{"formula": "freestanding ZrO2 membrane with (111) faces and 6 cation layers, derived from the monoclinic P21/c polymorph", "case": "bare slab, 2 La_Zr + 1 V_O per 49 Å² cell, La in the middle layers", "xc": "r2SCAN+rVV10", "remark": "not checked against measurements", "solution energy (taking up hexagonal La2O3 and giving off monoclinic ZrO2) [eV per La]": 0.764, "magnitude of the change on doping in the vacuum-level step [eV]": 0.46}
{"formula": "unsupported (111) nanosheet comprising 6 cationic layers of orthorhombic Pca21-Hf0.5Zr0.5O2", "case": "polar axis c, Hf and Zr in alternating planes, 1×2 cell, with 2 OH⁻ on the positive face and 2 H⁺ on the negative face, doped with 2 La for Hf and 1 O vacancy per 91 Å² cell, dopants in the middle layers", "xc": "LDA on r2SCAN+rVV10 geometries", "remark": "not checked against measurements", "solution energy (taking up hexagonal La2O3 and giving off monoclinic HfO2) [eV per La]": 0.634}